Calculated properties

compound; space group; system; theory; remark; substitutional energy [eV]
In2Ni3S2 shandite; -; Al at the In position (6-fold site), 1 of 8 replaced; DFT (PBE); -; 0.0
Pb4S3Se; Pmmm; I substituting for Se, 1 in 4; SevenNet-l3i5 (machine-learned potential); -; 0.3
NbTaLu2O8; P2, monoclinic; P at the O position (site 2 of 4), 1 of 16 replaced; r2SCAN+D3(BJ)-ATM; doubtful: it includes the strain energy of another functional's geometry; 8.0
BAlP2; P3m1, trigonal; Zn at the Al position, 1 of 9 replaced; MACE-MPA-0+D3(BJ) (machine-learned potential); -; 0.7
Ir7Pt; P-1; Ga substituting for Pt, 1 in 4; SevenNet-l3i5 (machine-learned potential); -; -0.9
Co2ZnS4; I41/amd, tetragonal; Li at the Zn position, 1 of 4 replaced; DFT (PBEsol); -; -0.3
AlPt2Ti2P; R3m, rhombohedral; Au at the Pt position (next to 1 Al, 3 P and 4 Ti), 1 of 8 replaced; DFT (PBEsol); -; 2.2
WHfCN; P3m1, trigonal; B at the C position, 1 of 9 replaced; DFT (PBE); -; 1.0
AlGa7N8; Cm, monoclinic; Si at the N position (site 2 of 6), 1 of 24 replaced; PET-OMat-S (machine-learned potential); -; 5.2
RhLi4H4; I4/m, tetragonal; Ni at the Rh position, 1 of 4 replaced; DFT (PBE); doubtful: it includes the strain energy of another functional's geometry; 1.1
In5P4As; Cm, monoclinic; Ge at the P position (site 3 of 4), 1 of 12 replaced; DFT (r2SCAN); doubtful; 1.5
NbSiAs; P4/nmm, tetragonal; In at the Si position, 1 of 8 replaced; SCAN; doubtful: it includes the strain energy of another functional's geometry; 1.8
WTaN2; Pmm2, orthorhombic; Ti at the Ta position, 1 of 8 replaced; DFT (r2SCAN); doubtful: it includes the strain energy of another functional's geometry; -2.0
TiNiSi2; Pmmm; Zn substituting for Ni, 1 in 8; DFT (PBEsol); -; 0.8
TiHf2N3; C2/m, monoclinic; Cl at the N position (site 2 of 2), 1 of 15 replaced; MACE-MPA-0 (machine-learned potential); -; 4.4
Al6NbTa; C2/m, monoclinic; Ga at the Al position (next to 8 Al, 2 Nb and 2 Ta), 1 of 18 replaced; DFT (PBEsol); -; 0.0
MoNbS4; P-6m2, hexagonal; Sb at the Nb position, +3% biaxial strain in the (0001) plane, 1/4 doping; PBE+D3(BJ); -; 4.2
CdHgSSe; R3m; Au substituting for Cd, 1 in 7; AM05; doubtful: it includes the strain energy of another functional's geometry; 2.3
AlGaP2; P-4m2, tetragonal; In at the Al position, 1 of 8 replaced; DFT (r2SCAN); doubtful: it includes the strain energy of another functional's geometry; 0.9
FeCsS2; Imm2, orthorhombic; N at the S position (6-fold site), 1 of 16 replaced; DFT (PBE); -; 1.9
SnHfO4; Cmmm, orthorhombic; Y at the Hf position, 1 of 4 replaced; MACE-MPA-0 (machine-learned potential); -; 2.4
In2NAs; R3m; Cd substituting for In (3-fold site), 1 in 14; MACE-MPA-0 (machine-learned potential); -; 0.3
HfSSe; R3m; Br substituting for Se (site 2 of 2), 1 in 8; MACE-MPA-0 (machine-learned potential); -; -0.5
Na2HCl; R-3m, rhombohedral; Se at the Cl position, biaxially strained by -0.8% in the (0001) plane ({111} in cubic notation), substituted fraction 1/7; PET-OMat-S+D3(BJ) (machine-learned potential); -; 3.2